Calculated properties

H atom transfer from adsorbed SiH2I to the Si-terminated NiSi2(111) surface, leaving SiHI* / rev-vdW-DF2 (remark: this method missed its lab check) / activation barrier from the adsorbed reactant 0.69 eV
C–C bond cleavage in star-shaped C4* to give CCC* + C* on the Mo(321) surface, star-C4: three bare carbon atoms around a fourth / optB88-vdW//rev-vdW-DF2 (remark: the same calculation in rev-vdW-DF2 missed its lab check) / activation barrier from the adsorbed reactant 0.29 eV
decomposition of chemisorbed or physisorbed AlH3Cl to surface-bound AlH3 and Cl on Al/Sc-terminated Al3Sc(111) / optB88-vdW//rev-vdW-DF2 (remark: the same calculation in rev-vdW-DF2 missed its lab check) / activation barrier from the adsorbed reactant 0.28 eV
reaction MoH* → Mo* + H* on Mo/N-terminated β-Mo2N(001) / rev-vdW-DF2 (remark: this method missed its lab check) / activation barrier from the adsorbed reactant 0.37 eV
splitting of chemisorbed Ru(OH) into a ruthenium adatom and adsorbed OH on Ru(10-15) / rev-vdW-DF2 (remark: this method missed its lab check) / activation barrier from the adsorbed reactant 0.54 eV
the reaction Rh(CH2CHCH2)2* → Rh(CH2CHCH2)* + CH2CHCH2* on Rh(211) / RPBE//rev-vdW-DF2 / activation barrier from the adsorbed reactant 0.02 eV
reaction Al(EtCp)Cl2* → Al(EtCp)Cl* + Cl* on Al/Ni-terminated NiAl(110) / rev-vdW-DF2 (remark: this method missed its lab check) / activation barrier from the adsorbed reactant 0.23 eV / energy of the transition state relative to the gas-phase reactant -1.50 eV
reaction W(CH3NCH2)(N(CH3)2)* → W(N(CH3)2)* + CH3NCH2* on W(110) / optB88-vdW//rev-vdW-DF2 (remark: the same calculation in rev-vdW-DF2 missed its lab check) / activation barrier from the adsorbed reactant 1.13 eV
the reaction dmap* → CH3N(CH2)CH2CH(CH3)O* + H* on Ni-terminated δ-Ni2Si(100) (axes b < a < c), dmap: 1-dimethylamino-2-propoxide / r2SCAN+rVV10//rev-vdW-DF2 (remark: the same calculation in rev-vdW-DF2 missed its lab check) / activation barrier from the adsorbed reactant 1.00 eV
reaction star-C4* → CCC* + C* on Al-terminated θ-CuAl2(001), star-C4: three bare carbon atoms around a fourth / optB88-vdW//rev-vdW-DF2 (remark: the same calculation in rev-vdW-DF2 missed its lab check; the surface itself rearranges) / activation barrier from the adsorbed reactant 0.57 eV
decomposition of chemisorbed or physisorbed SiCl3CH2CHCH2 to surface-bound SiCl2CH2CHCH2 and Cl on Co/Si-terminated CoSi(100) / optB88-vdW//rev-vdW-DF2 (remark: the same calculation in rev-vdW-DF2 missed its lab check; an adsorbed state has a lower form, perhaps behind a barrier; DFT didn't follow the whole path) / activation barrier from the adsorbed reactant 0.30 eV
scission of surface-bound SiH3SiH2 into surface-bound SiH3 and SiH2 on the Ni/Si termination of NiSi(111) / r2SCAN+rVV10//rev-vdW-DF2 (remark: the same calculation in rev-vdW-DF2 missed its lab check; the saddle has no imaginary mode on a rigid slab; an earlier saddle may be higher) / activation barrier from the adsorbed reactant 0.06 eV